Simulation summary

formula	system	functional	remark	log10 of the Mo(110)/Si3N4 uptake rate ratio at 150 °C	log10 of the Mo(110)/Si3N4 uptake rate ratio at 250 °C	log10 of the Mo(110)/Si3N4 uptake rate ratio at 350 °C
bare Mo(110) versus amorphous Si3N4 with 4.3 NH2 and 4.3 NH per nm²	initial uptake of Mo(CO)6 after the inhibitor pyrrole (100 Pa; a full layer wherever it stays), precursor at 10 Pa	transition-state theory on optB88-vdW//r2SCAN+rVV10 (no better than guessing on published processes)	r2SCAN+rVV10 missed its lab check on sticking probabilities; first steps on ideal surfaces, not a film's selectivity; one patch of a glass that a learned potential made; the slab has a lower form; this approach missed its lab check on selectivity; uptake on Mo(110) may be too low; uptake on Si3N4 is rough	-0.3	-0.9	-1.2